Computed values

With HSE06 hybrid DFT, we obtain for C on O's site with added F near the interface of amorphous SiO2 on amorphous InGaZnO4 (model 2) (within non-crystalline InGaZnO4, 6.6 Å from interface no. 1) (remark: one site in one model; includes a wider rearrangement of the stack; an unsure charge correction; not checked against measurements) a binding energy (positive if bound) relative to interstitial F 7.0 Å into the amorphous InGaZnO4 (Fermi level at the VBM of amorphous InGaZnO4) of 0.44 eV and a binding energy (positive if bound) relative to interstitial F 7.0 Å into the amorphous InGaZnO4 (Fermi level at mid-gap of amorphous InGaZnO4) of 0.44 eV.